Simulation summary

ordered Sn0.125Si0.875 (space group P-43m) / HSE06 / computed VBM–CBM gap: 0.75 eV
orthorhombic PtSi (space group Pnma), (010) surface, 7.2 Å film / r2SCAN / density of states N(E) averaged over approximately EF ± 0.4 eV: 0.367 states/eV per atom
BiSbSTe2 (space group R3m) / PBE+D3(BJ) / effective mass of electrons: 0.18 m_e
TaMo3S4Se4 (space group P3m1), arsenic at the selenium position (site 2 of 4), 25% As / PBE (remark: doubtful: the average over energy may be far from the value at the Fermi level itself, and can even change the other way) / density of states N(E) averaged over approximately EF ± 0.4 eV: 0.401 states/eV per atom
BiTaSe4 (space group P2/m), sheet, 1 layer / PBE+D3(BJ) / electron work function: 5.42 eV
CoB (space group Pnma), (001) slab, 7.8 Å film / r2SCAN / total DOS at the Fermi energy: 0.516 states/eV per atom
ordered AgBr0.5Cl0.5 (space group P-4m2) / PBE / computed VBM–CBM gap: 1.16 eV
GeSi2C2Sn (space group Imm2) / SevenNet-l3i5 (machine-learned potential) / E_form: 0.17 eV atom⁻¹